{"compound": "Li6SiWTe8", "space_group": "P-42m, No. 111", "system": "biaxially strained by +1.6% in the (001) plane", "method": "DFT-PBE", "strain perpendicular to the (001) plane [%]": -0.429}
{"compound": "Th2SbN2", "space_group": "I4/mmm, No. 139", "system": "biaxially strained by -1% in the (001) plane", "method": "DFT-r2SCAN", "strain perpendicular to the (001) plane [%]": 0.781}
{"compound": "BaSrTi2O6", "space_group": "P4/mmm", "system": "+3% biaxial strain in the (001) plane", "method": "DFT-PBEsol", "strain perpendicular to the (001) plane [%]": -1.744}
{"compound": "tetragonal bismuth ferrite", "system": "biaxially strained by +0.8% in the (001) plane", "method": "rev-vdW-DF2", "strain perpendicular to the (001) plane [%]": -1.034}
{"compound": "ordered GaP0.75As0.25", "space_group": "P-4m2, No. 115", "system": "biaxially strained by -2.4% in the (001) plane", "method": "DFT (LDA)", "strain perpendicular to the (001) plane [%]": 2.120}
{"compound": "LuSi2TaO8", "space_group": "I-4", "system": "-1.2% biaxial strain in the (001) plane", "method": "DFT-PBE", "strain perpendicular to the (001) plane [%]": 1.136}
{"compound": "Ba2ZrPbO6", "space_group": "I4/m, No. 87", "system": "biaxially strained by +0.8% in the (001) plane", "method": "DFT-PBEsol", "strain perpendicular to the (001) plane [%]": -0.544}
{"compound": "YPaO4", "space_group": "I4_1/amd, No. 141", "system": "biaxially strained by +1.5% in the (001) plane", "method": "DFT-r2SCAN", "strain perpendicular to the (001) plane [%]": -0.749}